First-principles data

Hf<sub>3</sub>Zr<sub>2</sub>Ni<sub>2</sub> (space group C2/m) by r²SCAN → formation energy -0.27 eV/atom
Ti<sub>2</sub>GaSi<sub>3</sub> (space group Amm2) by r²SCAN → formation energy -0.53 eV/atom
Ca<sub>3</sub>MoO<sub>6</sub> (space group R-3) by r²SCAN → formation energy -2.95 eV/atom
Co<sub>4</sub>Pd<sub>5</sub> (space group I4/mmm) by r²SCAN → formation energy 0.02 eV/atom
Hf<sub>3</sub>N (space group P6<sub>3</sub>/mmc) by r²SCAN → formation energy -0.97 eV/atom
Nd<sub>2</sub>W<sub>3</sub>O<sub>12</sub> (space group C2/c) by r²SCAN → formation energy -2.84 eV/atom; vs observed: formation enthalpy = -4580.6 kJ/mol
Sc<sub>5</sub>SiS<sub>4</sub> (space group I4/m) by r²SCAN → formation energy -1.88 eV/atom
Ba<sub>2</sub>(O<sub>2</sub>)F<sub>2</sub> (space group Cmce) by HSE → formation energy -2.79 eV/atom